- monoclinic gallium metaphosphate (GaP3O9) (P21/c), absolute temperature 600 K: DFT-r2SCAN lattice thermal conductivity along the a axis 1.6 W/(m·K), phonon thermal conductivity along b 1.4 W/(m·K), LTC along the c-axis 1.9 W/(m·K)
- rhombohedral AsHgSb (R3m): r2SCAN+rVV10 Vzz at the Hg nucleus -4.57 ×10²¹ V/m², EFG asymmetry parameter η at the Hg site 0.00, magnitude of the Hg quadrupole coupling constant 42.8 MHz, highest pure quadrupole resonance frequency of mercury 21.4 MHz